Compound & Case & Theory & Remark & Result \\
\hline
free-standing (001) slab of polar orthorhombic (Pca21) HfO₂ with 8 cation layers & polar c axis, 2 H₂O adsorbed on each surface per 26 Å² cell, surfaces labeled by the as-cut polarization & one-shot HSE06 on r²SCAN+rVV10 orbitals and geometries & not checked against measurements; the film left that phase as it relaxed, and what it became depends on the search & slab energy in excess of the bulk crystal and free H₂O at 0 K, divided by the total area of both surfaces -0.175 J m-2; energy above the monoclinic bulk (space group P21/c), with H₂O referenced to the free molecule at 0 K 36.1 meV per cation \\
a free-standing (001) film of 6 cation layers cut from polar orthorhombic (Pca21) Hf0.5Zr0.5O2 & polar axis c, Hf and Zr in alternate planes, with 1 × (O²⁻ added on the positive face and O²⁻ taken off on the negative face) per 26 Å² cell, faces named by its polarization as cut & one-shot HSE06 on r²SCAN+rVV10 orbitals and geometries & not checked against measurements; the film left that phase as it relaxed, and what it became depends on the search & surface excess energy per unit area relative to the parent crystal, averaged over both sides 1.312 J m-2; energy difference E − E_m (m: bulk monoclinic P21/c phase) 427.6 meV per cation \\
free-standing (001) slab of polar orthorhombic (Pca21) ZrO₂ with 6 cation layers & 27 Å² surface cell, each face with 2 O replaced at 2 F per O, polar along [001], faces identified by polarization as cut & r²SCAN+rVV10 & not checked against measurements; the film left that phase as it relaxed, and what it became depends on the search & area-normalized excess energy ΔE/2A (average of both faces, relative to the crystal and free HF and H₂O at 0 K) -1.419 J m-2; ΔE vs. bulk m-phase (P21/c) and free HF and H₂O at 0 K -359.2 meV per cation; vacuum level offset ΔE_vac (positive polar face minus negative polar face) 0.00 eV \\
free-standing wurtzite (P6_3mc) AlN(0001) slab with 6 cation layers & OH⁻/H⁺ adsorbed on the positive/negative polar surface, 4 of each per 2×2 supercell of area 33 Å² & r²SCAN+rVV10 & not checked against measurements; unsure, as the film's gap is nearly or fully closed in r2SCAN+rVV10; includes the effect of the field from its faces' net charge & slab energy in excess of the bulk crystal and free H₂O at 0 K, divided by the total area of both surfaces -0.230 J m-2; ΔE vs. bulk WZ (P63mc) + free H₂O at 0 K -39.8 meV per cation; ΔE_rxn per pair of charges added to the faces (clean-slab reference, H₂O consumed, exothermic if negative) -4.402 eV \\